Task: estimate the r2SCAN result for P_Si at the coincidence interface of tetragonal MoSi2(110) with α-quartz SiO2(0001) terminated by O (Γ = 1/1.59 atoms/nm², 9:7 interface supercell, twisted by 19°, SiO2 lattice strained 4.4% and 4%) (remark: this method missed its lab check; an idealized interface, with no sites tried inside the SiO2; the partner has distorted; the conductor would break within itself first; the fracture surfaces are metastable; the bare oxygen-rich face may have a lower form).
Answer: Rice-Wang change in work of separation per solute atom, solute on the MoSi2 fracture surface (negative if embrittling) -1.22 eV and segregation-induced change in W_sep per unit area (solute staying on the MoSi2 fracture surface) -0.12 J/m²